W(110) (clean surface), reaction MoCl5 → MoCl4* + Cl* at a full inhibitor layer of tris(dimethylamino)(methyl)silane (bound by SiMe(NMe2)3 → SiC5H15N2* + C2H6N*; 1.3 per nm²), less one molecule per cell,, 1.48 nm² cell; r2SCAN+rVV10; reacting Mo-Cl distance at the transition state: 2.81 angstrom; reacting Mo-W distance at the transition state: 2.71 angstrom; reacting Cl-W distance at the transition state: 2.49 angstrom